Relaxed structures from a DFT study of these cases:
- a Ga dangling bond (backed by three N) with added OH near the interface of Si3N4 on the polar faces of GaN
- a Ga dangling bond (backed by three N) near the interface of Si3N4 on the polar faces of GaN

They can include metastable forms and reference structures, such as a clean host or a free molecule. Learned potentials proposed many of the starting structures, and made any amorphous part.

A periodic cell (Ga75H21N146OSi50, charge +1, net moment 1 μB), relaxed in r2SCAN:
293
Lattice="11.4786 0 0 -0.4415 11.4701 0 -0.2932 -0.2245 23.9293" pbc="T T T"
H 7.235 10.317 0.017
N 10.163 1.235 0.446
N 0.033 6.64 0.544
N 9.181 4.413 0.688
N 6.989 1.975 0.791
N 3.841 2.726 0.841
N 0.753 3.587 0.842
N 6.132 4.994 0.76
N 2.175 8.867 0.806
N 10.535 9.646 0.759
N 4.302 11.097 0.783
N 3.06 5.785 0.853
N 8.301 7.366 0.917
N 5.264 8.088 0.884
N 1.68 0.47 1.012
N 7.417 10.411 1.006
Ga 8.726 2.518 1.252
Ga 10.126 7.842 1.339
Ga 9.224 10.981 1.315
Ga 6.543 0.284 1.45
Ga 0.322 1.768 1.396
Ga 5.704 3.194 1.408
Ga 10.94 4.903 1.421
Ga 4.755 6.271 1.408
Ga 1.784 7.03 1.359
Ga 0.823 10.113 1.382
Ga 3.469 0.94 1.486
Ga 2.583 4.103 1.466
Ga 7.844 5.574 1.456
Ga 3.926 9.341 1.491
Ga 6.998 8.622 1.553
N 0.358 1.751 3.34
N 8.799 2.516 3.265
N 10.967 4.846 3.338
N 1.692 7.107 3.34
N 10.109 7.863 3.299
N 0.819 10.151 3.33
N 9.221 10.95 3.289
N 6.534 0.209 3.398
N 3.472 0.96 3.409
N 5.655 3.273 3.365
N 2.57 4.016 3.404
N 7.877 5.563 3.374
N 4.815 6.329 3.376
N 3.911 9.376 3.405
N 7.003 8.624 3.455
Ga 1.683 0.467 4.014
Ga 10.079 1.245 4
Ga 7.014 2.009 3.963
Ga 3.906 2.76 4.036
Ga 0.805 3.536 4.006
Ga 9.209 4.282 3.985
Ga 6.105 5.046 4.02
Ga 3.027 5.825 3.983
Ga -0.052 6.617 4.016
Ga 8.352 7.347 4.015
Ga 2.13 8.871 4.018
Ga 10.523 9.659 3.972
Ga 7.455 10.435 4.007
Ga 5.234 8.091 4.056
Ga 4.354 11.161 4.064
N 7.011 1.999 5.926
N 9.216 4.286 5.931
N 3.022 5.82 5.941
N 10.535 9.661 5.923
N 1.689 0.469 5.963
N 10.095 1.235 5.952
N 3.904 2.756 5.977
N 0.809 3.522 5.95
N 6.117 5.047 5.956
N -0.065 6.596 5.957
N 8.347 7.358 5.951
N 5.228 8.107 5.984
N 2.128 8.891 5.957
N 7.458 10.425 5.953
N 4.345 11.172 5.997
Ga 6.568 0.221 6.599
Ga 3.451 0.979 6.628
Ga 0.377 1.746 6.63
Ga 8.764 2.506 6.592
Ga 5.681 3.258 6.592
Ga 2.577 4.04 6.6
Ga 10.978 4.803 6.593
Ga 7.886 5.567 6.566
Ga 4.786 6.312 6.602
Ga 1.712 7.098 6.595
Ga 10.105 7.89 6.603
Ga 7.006 8.635 6.579
Ga 3.896 9.379 6.609
Ga 0.809 10.159 6.628
Ga 9.219 10.921 6.612
N 8.761 2.506 8.538
N 5.677 3.251 8.536
N 10.994 4.803 8.539
N 7.884 5.577 8.498
N 4.79 6.299 8.543
N 1.718 7.103 8.532
N 10.112 7.918 8.547
N 6.999 8.637 8.517
N 3.892 9.363 8.542
N 6.556 0.205 8.553
N 3.45 0.98 8.579
N 0.388 1.74 8.594
N 2.577 4.035 8.551
N 0.817 10.157 8.589
N 9.22 10.919 8.566
Ga 9.206 4.311 9.132
Ga -0.053 6.613 9.142
Ga 8.338 7.365 9.125
Ga 5.238 8.092 9.144
Ga 10.085 1.236 9.203
Ga 6.995 1.989 9.197
Ga 3.909 2.778 9.2
Ga 0.833 3.528 9.241
Ga 6.134 5.032 9.161
Ga 3.015 5.816 9.2
Ga 2.137 8.87 9.23
Ga 7.45 10.404 9.191
Ga 4.332 11.143 9.156
Ga 1.7 0.451 9.272
Ga 10.546 9.69 9.296
N 8.349 7.387 11.037
N 10.068 1.248 11.14
N 9.2 4.346 11.052
N 6.146 5.002 11.105
N 3.005 5.815 11.145
N -0.058 6.644 11.059
N 5.247 8.056 11.077
N 4.294 11.09 11.092
N 6.995 1.964 11.16
N 3.911 2.784 11.151
N 0.829 3.536 11.233
N 2.15 8.844 11.183
N 7.439 10.396 11.151
N 1.72 0.435 11.261
N 10.559 9.753 11.323
Ga 6.492 0.152 11.724
Ga 3.511 0.969 11.701
Ga 8.776 2.57 11.707
Ga 10.959 4.877 11.657
Ga 7.876 5.633 11.719
Ga 4.8 6.261 11.711
Ga 10.093 7.907 11.74
Ga 7.001 8.593 11.712
Ga 5.69 3.241 11.801
Ga 1.674 7.062 11.821
Ga 3.937 9.285 11.764
Ga 0.351 1.723 11.854
Ga 2.601 4.07 11.908
Ga 9.125 11.008 11.891
Ga 0.93 10.107 12.024
H 0.24 1.523 13.391
N 6.077 -0.087 13.534
O 3.867 1.294 13.581
N 8.95 2.947 13.555
N 10.795 5.196 13.588
N 8.081 5.772 13.633
N 4.971 6.11 13.61
N 9.998 7.816 13.635
N 6.978 8.267 13.595
N 1.408 7.115 13.745
N 4.054 8.685 13.749
H 3.437 2.157 13.785
N 2.977 4.158 13.802
N 9.005 -0.016 13.931
N 5.622 3.183 13.855
H -0.016 4.53 14.008
N 1.558 9.81 13.965
H 6.585 3.409 14.118
Si 9.148 4.567 14.085
H 4.265 9.624 14.124
Si 8.399 7.414 14.153
Si 5.487 7.609 14.202
Si -0.217 6.831 14.269
Si 4.587 4.633 14.358
Si 5.437 1.256 14.486
H 0.438 2.655 14.458
Si 2.384 8.332 14.488
H 9.299 10.957 14.483
Si 6.927 11.173 14.623
Si 8.788 1.707 14.714
N 7.196 1.358 15.235
N 0.543 3.392 15.161
Si 2.171 3.882 15.294
Si 0.888 10.594 15.26
N 1.504 0.801 15.529
N 10.661 10.627 15.684
N 9.198 4.326 15.753
N 4.635 0.408 15.949
N 10.069 1.824 15.913
N 3.353 2.708 15.893
N 5.691 7.632 15.913
N 8.467 7.848 15.86
N 6.583 10.161 15.937
N -0.385 6.777 16.019
N 4.707 4.806 16.094
Si 10.599 3.444 16.177
N 2.805 8.035 16.176
Si -0.128 0.791 16.283
Si 3.01 1.136 16.322
H 9.039 5.116 16.363
N 1.957 5.24 16.402
Si 7.035 8.577 16.444
Si 9.804 7.573 16.9
Si 4.375 7.91 16.911
N 1.289 10.021 16.904
Si 5.263 10.843 16.931
H 6.389 2.007 17.035
Si 4.543 3.316 16.994
Si 3.453 5.371 17.21
Si 0.499 5.736 17.154
Si -0.366 10.183 17.302
N 11.07 4.19 17.62
Si 2.514 9.157 17.606
N 4.254 9.547 17.562
N 5.702 2.332 17.725
H 6.806 6.031 17.848
N 10.306 8.899 17.948
N -0.158 0.3 18.01
N 2.572 1.328 17.965
N 9.397 6.421 18.092
N 4.063 6.676 18.109
N 6.864 0.098 18.185
N 3.501 3.984 18.216
N 7.09 8.745 18.161
H 1.996 0.605 18.366
H 8.752 2.122 18.631
N 0.607 6.727 18.594
Si 7.927 5.978 18.798
Si 7.375 10.336 18.886
Si 2.666 2.717 18.952
N 9.633 2.188 19.137
Si 10.059 3.869 19.058
Si 5.934 1.254 19.152
N 8.354 4.412 19.342
N 2.106 8.834 19.345
Si 10.351 0.664 19.419
Si 10.566 6.494 19.372
N 8.978 10.648 19.521
Si 10.113 9.277 19.648
Si 6.501 8.105 19.722
Si 4.274 6.261 19.83
Si 1.607 7.252 19.942
N 4.98 -0.075 19.966
N 1.293 3.011 19.995
N 10.926 4.961 20.085
N 3.788 2.296 20.158
N 5.429 4.889 20.18
N 2.563 5.842 20.283
N 7.5 6.846 20.257
N 9.906 7.752 20.325
N 4.894 7.905 20.284
N 6.638 9.734 20.326
N 6.393 2.46 20.376
Si 7.112 4.025 20.437
N 2.138 0.299 20.533
Si 1.123 4.644 20.617
N -0.028 9.87 20.611
Si 1.717 10.043 20.589
Si 3.773 0.728 20.801
Si 4.893 3.355 20.759
Si 4.785 9.719 20.805
N 10.98 0.919 21.144
Si 1.12 1.575 21.062
H -0.392 10.686 21.119
Si 8.697 7.36 21.471
H 0.162 8.215 21.527
N 0.71 7.355 21.573
N 3.14 9.861 21.691
Si 7.267 10.079 21.918
N 8.36 0.276 22.158
N 7.36 4.294 22.179
N 0.779 4.812 22.332
N 8.219 8.738 22.331
N 4.515 3.632 22.422
N 9.55 6.017 22.371
N 5.537 10.132 22.417
H 7.554 0.815 22.497
N 4.066 0.925 22.488
Si 9.794 1.256 22.483
N 10.111 3.027 22.526
N 1.645 2.241 22.586
H 5.489 6.125 22.561
Si -0.16 6.227 22.646
Si 8.962 4.396 22.837
Si 5.785 4.728 22.936
Si 3.436 2.403 23.045
Si 0.362 3.343 23.045
Si 4.061 10.815 22.954
H 1.946 8.622 23.713
H 10.143 9.389 23.668
H 7.953 7.302 23.836
H 5.011 7.92 23.793

A periodic cell (Ga75H21N146OSi50, charge +2), relaxed in r2SCAN:
293
Lattice="11.4786 0 0 -0.4415 11.4701 0 -0.2932 -0.2245 23.9293" pbc="T T T"
H 7.237 10.306 0.023
N 10.159 1.233 0.446
N 0.03 6.634 0.545
N 9.182 4.406 0.688
N 6.99 1.969 0.795
N 3.839 2.718 0.842
N 0.758 3.571 0.843
N 6.13 4.985 0.764
N 2.168 8.863 0.824
N 10.537 9.641 0.776
N 4.3 11.096 0.786
N 1.684 0.448 0.889
N 3.051 5.779 0.905
N 8.301 7.359 0.925
N 5.263 8.084 0.887
N 7.415 10.408 1.011
Ga 8.734 2.504 1.26
Ga 9.229 10.974 1.321
Ga 0.379 1.698 1.376
Ga 5.695 3.178 1.416
Ga 10.943 4.881 1.427
Ga 4.77 6.273 1.416
Ga 1.765 7.048 1.375
Ga 10.126 7.847 1.351
Ga 0.834 10.172 1.386
Ga 6.532 0.276 1.456
Ga 3.393 0.91 1.47
Ga 2.574 4.069 1.476
Ga 7.847 5.566 1.464
Ga 3.918 9.342 1.496
Ga 6.998 8.619 1.561
N 0.355 1.747 3.341
N 8.795 2.51 3.268
N 10.966 4.839 3.341
N 1.692 7.095 3.348
N 10.106 7.853 3.308
N 9.22 10.943 3.295
N 6.533 0.203 3.402
N 3.472 0.954 3.41
N 5.654 3.265 3.369
N 2.569 4.011 3.409
N 7.874 5.555 3.379
N 4.81 6.322 3.377
N 3.909 9.37 3.41
N 0.815 10.133 3.353
N 7.001 8.617 3.461
Ga 1.68 0.457 3.998
Ga 10.086 1.24 3.995
Ga 7.014 2.001 3.966
Ga 3.904 2.742 4.034
Ga 0.798 3.518 4.004
Ga 9.208 4.273 3.986
Ga 6.103 5.036 4.021
Ga 3.024 5.815 3.992
Ga -0.057 6.609 4.019
Ga 8.351 7.341 4.019
Ga 2.124 8.87 4.021
Ga 10.527 9.653 3.975
Ga 7.456 10.431 4.008
Ga 5.23 8.09 4.058
Ga 4.347 11.161 4.06
N 7.009 1.995 5.93
N 9.215 4.281 5.934
N 3.022 5.814 5.948
N 10.53 9.654 5.931
N 1.688 0.463 5.963
N 10.093 1.23 5.954
N 3.902 2.751 5.98
N 0.809 3.517 5.953
N 6.114 5.042 5.958
N -0.065 6.59 5.961
N 8.345 7.351 5.956
N 5.227 8.1 5.988
N 2.129 8.882 5.965
N 7.456 10.42 5.957
N 4.344 11.166 6.001
Ga 6.565 0.215 6.595
Ga 3.447 0.972 6.622
Ga 0.377 1.739 6.622
Ga 8.765 2.5 6.588
Ga 5.679 3.253 6.588
Ga 2.575 4.033 6.598
Ga 10.978 4.797 6.591
Ga 7.886 5.561 6.563
Ga 4.785 6.307 6.601
Ga 1.711 7.093 6.595
Ga 10.103 7.885 6.601
Ga 7.005 8.63 6.575
Ga 3.895 9.374 6.607
Ga 0.807 10.155 6.619
Ga 9.218 10.917 6.608
N 8.762 2.504 8.54
N 5.676 3.248 8.538
N 10.993 4.799 8.542
N 7.883 5.574 8.5
N 4.789 6.296 8.548
N 1.718 7.097 8.537
N 6.998 8.633 8.518
N 3.893 9.359 8.546
N 6.556 0.202 8.556
N 3.45 0.976 8.584
N 0.388 1.737 8.594
N 2.576 4.031 8.555
N 10.111 7.912 8.55
N 0.818 10.153 8.589
N 9.22 10.916 8.568
Ga 9.206 4.308 9.126
Ga -0.054 6.609 9.137
Ga 8.337 7.362 9.12
Ga 5.238 8.088 9.138
Ga 4.332 11.139 9.148
Ga 10.086 1.234 9.195
Ga 6.997 1.987 9.185
Ga 3.908 2.774 9.193
Ga 0.832 3.523 9.234
Ga 6.133 5.029 9.154
Ga 3.014 5.811 9.195
Ga 2.135 8.866 9.22
Ga 7.451 10.4 9.18
Ga 1.697 0.448 9.262
Ga 10.546 9.685 9.281
N 8.348 7.386 11.037
N 10.07 1.249 11.139
N 9.2 4.346 11.052
N 6.146 5 11.107
N 3.008 5.812 11.15
N -0.058 6.643 11.06
N 5.249 8.054 11.078
N 7.44 10.395 11.149
N 4.296 11.087 11.097
N 6.996 1.966 11.158
N 3.911 2.78 11.156
N 0.83 3.536 11.236
N 2.148 8.841 11.182
N 1.719 0.434 11.261
N 10.559 9.75 11.32
Ga 10.959 4.876 11.649
Ga 6.498 0.155 11.699
Ga 3.508 0.964 11.689
Ga 8.779 2.57 11.697
Ga 7.877 5.632 11.71
Ga 4.803 6.26 11.702
Ga 10.093 7.906 11.731
Ga 7.003 8.593 11.704
Ga 3.934 9.28 11.747
Ga 5.691 3.239 11.785
Ga 1.673 7.06 11.812
Ga 0.351 1.724 11.851
Ga 2.602 4.066 11.894
Ga 9.131 11.005 11.868
Ga 0.926 10.107 12.006
H 0.237 1.536 13.393
N 6.102 -0.045 13.528
O 3.869 1.293 13.584
N 8.946 2.951 13.552
N 10.79 5.2 13.586
N 8.077 5.779 13.633
N 4.979 6.113 13.61
N 9.996 7.816 13.633
N 6.978 8.281 13.597
N 1.411 7.109 13.746
N 4.053 8.686 13.75
H 3.429 2.149 13.78
N 2.984 4.174 13.812
N 9.01 -0.013 13.934
N 5.624 3.18 13.869
H -0.021 4.532 14
N 1.553 9.804 13.965
H 6.591 3.407 14.118
Si 9.146 4.571 14.081
H 4.255 9.625 14.129
Si 8.396 7.421 14.152
Si 5.489 7.619 14.198
Si -0.22 6.83 14.267
Si 4.601 4.639 14.361
Si 5.44 1.281 14.477
H 0.44 2.666 14.458
Si 2.382 8.333 14.477
H 9.308 10.959 14.479
Si 6.94 11.17 14.621
Si 8.807 1.707 14.702
N 7.204 1.359 15.233
N 0.541 3.401 15.165
Si 2.159 3.905 15.298
Si 0.88 10.59 15.257
N 1.504 0.798 15.521
N 10.656 10.633 15.686
N 9.194 4.333 15.752
N 4.645 0.434 15.946
N 10.071 1.831 15.913
N 3.335 2.727 15.898
N 5.692 7.638 15.912
N 8.468 7.854 15.862
N 6.576 10.165 15.933
N -0.385 6.785 16.021
N 4.714 4.814 16.098
Si 10.594 3.453 16.18
N 2.808 8.036 16.177
Si -0.129 0.795 16.285
Si 3.002 1.142 16.311
H 9.032 5.125 16.358
N 1.959 5.257 16.412
Si 7.037 8.581 16.445
Si 9.805 7.58 16.902
Si 4.379 7.912 16.913
N 1.283 10.02 16.902
Si 5.272 10.86 16.93
H 6.403 2.023 17.048
Si 4.545 3.327 16.991
Si 3.458 5.385 17.214
Si 0.491 5.746 17.16
Si -0.37 10.19 17.305
N 4.24 9.563 17.537
N 11.069 4.2 17.621
Si 2.5 9.158 17.613
N 5.685 2.32 17.718
H 6.813 6.034 17.843
N -0.154 0.308 18.012
N 2.568 1.336 17.953
N 10.303 8.905 17.952
N 9.402 6.431 18.099
N 4.068 6.687 18.112
N 6.859 0.106 18.183
N 3.5 3.989 18.209
N 7.083 8.757 18.16
H 1.964 0.624 18.339
N 0.608 6.736 18.599
H 8.745 2.129 18.658
Si 7.931 5.98 18.797
Si 7.376 10.347 18.891
Si 2.667 2.717 18.951
N 9.64 2.195 19.136
Si 10.063 3.873 19.061
Si 5.917 1.251 19.161
N 8.361 4.418 19.344
N 2.107 8.838 19.345
Si 10.359 0.675 19.431
Si 10.57 6.503 19.383
N 8.979 10.66 19.518
Si 10.109 9.292 19.65
Si 6.505 8.117 19.726
Si 4.281 6.269 19.836
Si 1.609 7.257 19.949
N 4.979 -0.082 19.96
N 1.303 3.018 19.987
N 3.82 2.286 20.121
N 10.94 4.968 20.084
N 5.432 4.893 20.165
N 2.57 5.85 20.284
N 7.508 6.855 20.254
N 9.897 7.763 20.33
N 4.898 7.912 20.282
N 6.642 9.743 20.328
N 6.4 2.469 20.358
Si 7.124 4.03 20.443
N 2.14 0.307 20.518
Si 1.136 4.646 20.628
N -0.029 9.874 20.612
Si 1.718 10.053 20.593
Si 3.775 0.727 20.801
Si 4.895 3.361 20.758
Si 4.784 9.721 20.818
N 10.986 0.922 21.147
Si 1.125 1.581 21.068
H -0.394 10.682 21.134
Si 8.693 7.361 21.49
H 0.168 8.231 21.53
N 0.693 7.356 21.559
N 3.137 9.867 21.686
Si 7.263 10.09 21.927
N 8.359 0.281 22.156
N 7.363 4.292 22.177
N 0.781 4.823 22.336
N 8.206 8.739 22.331
N 4.515 3.632 22.415
N 9.549 6.014 22.365
N 5.531 10.139 22.413
H 7.563 0.811 22.534
N 4.079 0.932 22.476
Si 9.8 1.253 22.51
N 10.122 3.029 22.521
N 1.67 2.282 22.556
H 5.493 6.114 22.558
Si -0.166 6.23 22.661
Si 8.968 4.387 22.845
Si 5.789 4.72 22.947
Si 4.055 10.822 22.969
Si 3.432 2.398 23.053
Si 0.373 3.344 23.052
H 1.936 8.634 23.732
H 10.167 9.398 23.685
H 7.949 7.29 23.845
H 5.012 7.918 23.797

A periodic cell (Ga75H21N146OSi50), relaxed in r2SCAN:
293
Lattice="11.4786 0 0 -0.4415 11.4701 0 -0.2932 -0.2245 23.9293" pbc="T T T"
H 7.25 10.304 0.023
N 10.16 1.233 0.447
N 0.032 6.631 0.549
N 9.184 4.405 0.689
N 1.687 0.434 0.843
N 6.994 1.967 0.799
N 3.839 2.716 0.843
N 0.761 3.568 0.842
N 6.134 4.983 0.767
N 2.168 8.858 0.83
N 10.54 9.637 0.782
N 4.303 11.092 0.785
N 3.058 5.778 0.864
N 8.305 7.357 0.928
N 5.266 8.08 0.892
N 7.419 10.406 1.012
Ga 8.739 2.501 1.252
Ga 10.135 7.842 1.347
Ga 9.234 10.974 1.315
Ga 6.53 0.275 1.446
Ga 0.404 1.681 1.36
Ga 5.692 3.174 1.407
Ga 10.95 4.877 1.421
Ga 4.754 6.263 1.411
Ga 1.785 7.031 1.363
Ga 0.843 10.184 1.384
Ga 3.374 0.903 1.455
Ga 2.584 4.088 1.464
Ga 7.847 5.562 1.46
Ga 3.918 9.339 1.491
Ga 7 8.616 1.555
N 0.358 1.744 3.337
N 8.799 2.508 3.269
N 10.969 4.836 3.341
N 1.694 7.092 3.349
N 10.108 7.849 3.31
N 9.223 10.94 3.295
N 6.536 0.199 3.4
N 3.476 0.951 3.406
N 5.656 3.263 3.368
N 2.572 4.006 3.407
N 7.878 5.552 3.381
N 4.817 6.319 3.381
N 3.912 9.366 3.41
N 0.817 10.126 3.359
N 7.005 8.614 3.46
Ga 1.683 0.453 3.985
Ga 10.093 1.24 3.989
Ga 7.016 1.999 3.955
Ga 3.903 2.738 4.025
Ga 0.804 3.513 3.995
Ga 9.213 4.27 3.982
Ga 6.105 5.033 4.017
Ga 3.027 5.811 3.979
Ga -0.05 6.605 4.015
Ga 8.355 7.338 4.014
Ga 2.123 8.863 4.016
Ga 10.533 9.649 3.972
Ga 7.46 10.429 4.001
Ga 5.233 8.084 4.053
Ga 4.347 11.16 4.052
N 7.013 1.992 5.925
N 9.219 4.278 5.933
N 3.025 5.811 5.944
N 10.531 9.65 5.932
N 1.69 0.461 5.96
N 10.095 1.227 5.953
N 3.906 2.749 5.977
N 0.811 3.515 5.951
N 6.12 5.037 5.959
N -0.062 6.587 5.962
N 8.348 7.348 5.955
N 5.232 8.097 5.986
N 2.133 8.877 5.965
N 7.46 10.416 5.953
N 4.348 11.162 5.997
Ga 6.569 0.213 6.588
Ga 3.45 0.97 6.613
Ga 0.38 1.738 6.616
Ga 8.767 2.496 6.585
Ga 5.681 3.248 6.585
Ga 2.578 4.031 6.593
Ga 10.983 4.793 6.59
Ga 7.889 5.557 6.562
Ga 4.787 6.302 6.597
Ga 1.716 7.089 6.593
Ga 10.107 7.882 6.6
Ga 7.009 8.627 6.572
Ga 3.898 9.37 6.601
Ga 0.811 10.152 6.612
Ga 9.221 10.915 6.606
N 6.562 0.198 8.548
N 8.764 2.501 8.538
N 5.679 3.243 8.536
N 10.997 4.796 8.543
N 7.887 5.57 8.499
N 4.792 6.29 8.544
N 1.722 7.094 8.536
N 7.003 8.63 8.515
N 3.898 9.353 8.539
N 3.453 0.974 8.575
N 0.388 1.737 8.589
N 2.578 4.029 8.552
N 10.115 7.909 8.551
N 0.82 10.148 8.584
N 9.223 10.914 8.567
Ga 9.211 4.305 9.13
Ga -0.049 6.606 9.141
Ga 8.341 7.358 9.122
Ga 5.242 8.083 9.136
Ga 4.338 11.136 9.14
Ga 10.088 1.231 9.198
Ga 6.999 1.981 9.19
Ga 3.908 2.773 9.19
Ga 0.837 3.521 9.24
Ga 6.137 5.023 9.155
Ga 3.017 5.808 9.202
Ga 2.14 8.864 9.218
Ga 7.454 10.398 9.184
Ga 1.699 0.446 9.252
Ga 10.549 9.684 9.285
N 8.354 7.382 11.035
N 10.069 1.246 11.138
N 9.205 4.344 11.053
N 6.151 4.992 11.103
N 3.008 5.808 11.15
N -0.052 6.642 11.061
N 5.254 8.047 11.072
N 7.444 10.391 11.148
N 4.298 11.088 11.075
N 1.718 0.434 11.241
N 6.998 1.958 11.158
N 3.909 2.784 11.152
N 0.832 3.532 11.238
N 2.155 8.843 11.178
N 10.563 9.751 11.323
Ga 6.493 0.144 11.717
Ga 3.506 0.983 11.663
Ga 8.779 2.568 11.704
Ga 10.966 4.874 11.66
Ga 7.879 5.628 11.718
Ga 4.804 6.252 11.708
Ga 10.097 7.903 11.738
Ga 7.006 8.589 11.708
Ga 3.946 9.281 11.745
Ga 5.686 3.23 11.786
Ga 1.68 7.062 11.822
Ga 0.353 1.719 11.852
Ga 2.6 4.061 11.936
Ga 9.127 11.007 11.887
Ga 0.934 10.113 11.998
H 0.241 1.5 13.387
N 6.096 -0.097 13.53
O 3.799 1.091 13.57
N 8.953 2.952 13.553
N 10.805 5.206 13.592
N 8.091 5.777 13.63
N 5.011 6.088 13.602
N 9.999 7.827 13.634
N 6.984 8.267 13.592
N 1.397 7.172 13.742
N 4.072 8.671 13.739
N 5.549 3.119 13.837
N 2.936 4.271 13.81
N 9.011 -0.009 13.934
H 3.402 0.261 13.896
H -0.008 4.539 14.016
N 1.629 9.88 13.971
H 6.517 3.323 14.105
Si 9.154 4.572 14.084
H 4.315 9.604 14.11
Si 8.403 7.419 14.153
Si 5.501 7.591 14.198
Si -0.216 6.846 14.274
Si 4.553 4.629 14.352
Si 5.41 1.243 14.47
H 0.436 2.648 14.46
Si 2.405 8.355 14.488
H 9.306 10.968 14.485
Si 6.934 11.181 14.626
Si 8.785 1.715 14.715
N 7.19 1.367 15.228
N 0.538 3.387 15.16
Si 2.167 3.885 15.28
Si 0.886 10.597 15.277
N 1.498 0.802 15.542
N 10.662 10.624 15.689
N 9.198 4.328 15.751
N 4.616 0.403 15.934
N 10.064 1.825 15.916
N 3.349 2.724 15.882
N 5.694 7.636 15.91
N 8.468 7.856 15.86
N 6.581 10.167 15.936
N -0.388 6.786 16.022
N 4.705 4.813 16.086
Si 10.598 3.446 16.179
N 2.811 8.043 16.172
Si -0.136 0.792 16.292
Si 2.998 1.165 16.329
H 9.039 5.116 16.364
N 1.947 5.243 16.404
Si 7.036 8.584 16.445
Si 9.801 7.579 16.905
Si 4.378 7.914 16.91
N 1.285 10.014 16.91
Si 5.261 10.848 16.931
H 6.379 2.008 17.027
Si 4.535 3.326 16.988
Si 3.446 5.378 17.205
Si 0.495 5.741 17.16
Si -0.368 10.185 17.314
N 11.063 4.197 17.619
Si 2.515 9.157 17.616
N 4.255 9.552 17.56
N 5.687 2.329 17.713
H 6.805 6.035 17.844
N -0.161 0.303 18.013
N 2.569 1.344 17.967
N 10.298 8.905 17.954
N 9.393 6.426 18.093
N 4.061 6.683 18.104
N 6.858 0.105 18.181
N 3.502 3.995 18.213
N 7.088 8.752 18.16
H 2.01 0.614 18.38
H 8.747 2.125 18.64
N 0.602 6.736 18.596
Si 7.923 5.981 18.8
Si 7.371 10.345 18.888
Si 2.664 2.733 18.955
N 9.635 2.193 19.133
Si 10.057 3.875 19.06
Si 5.923 1.261 19.15
N 8.351 4.416 19.34
N 2.103 8.839 19.348
Si 10.353 0.673 19.432
Si 10.561 6.502 19.378
N 8.974 10.658 19.521
Si 6.498 8.112 19.725
Si 10.107 9.285 19.657
Si 4.272 6.265 19.829
N 4.974 -0.068 19.957
N 1.283 3.022 19.974
Si 1.601 7.258 19.95
N 3.792 2.303 20.149
N 10.92 4.969 20.084
N 5.426 4.894 20.176
N 2.561 5.85 20.281
N 7.496 6.85 20.255
N 9.897 7.759 20.328
N 4.89 7.911 20.28
N 6.634 9.742 20.324
N 6.392 2.466 20.368
Si 7.112 4.028 20.44
N 2.138 0.309 20.527
Si 1.116 4.647 20.621
N -0.031 9.879 20.61
Si 1.715 10.055 20.596
Si 3.773 0.737 20.803
Si 4.892 3.361 20.763
Si 4.778 9.729 20.808
N 10.985 0.928 21.145
Si 1.126 1.591 21.064
H -0.391 10.693 21.125
Si 8.69 7.363 21.478
H 0.162 8.227 21.53
N 0.703 7.362 21.572
N 3.137 9.867 21.686
Si 7.258 10.087 21.921
N 8.36 0.279 22.154
N 7.364 4.293 22.178
N 0.77 4.826 22.33
N 8.202 8.739 22.328
N 4.521 3.632 22.424
N 9.544 6.021 22.372
N 5.529 10.141 22.411
H 7.56 0.817 22.507
N 4.077 0.933 22.481
Si 9.8 1.254 22.505
N 1.673 2.297 22.546
N 10.12 3.029 22.526
H 5.497 6.118 22.567
Si -0.166 6.235 22.656
Si 8.968 4.391 22.841
Si 5.789 4.72 22.946
Si 3.428 2.402 23.05
Si 0.379 3.349 23.049
Si 4.051 10.822 22.964
H 1.934 8.632 23.737
H 10.175 9.396 23.69
H 7.958 7.287 23.846
H 5.011 7.912 23.801
